Computed values

Crystal  System  Functional  Remark  Energy of the transition state relative to the gas-phase reactant [eV]
reaction Ru(cymene)(chd)* → Ru(cymene)* + chd* on Ru(10-15) precovered with 5.9 CO per nm²  1.69 nm² cell, chd: 1,3-cyclohexadiene, cymene: p-cymene  rev-vdW-DF2  this method missed its lab check on clean surfaces' barriers; any barrier to entering the layer is left out  -3.76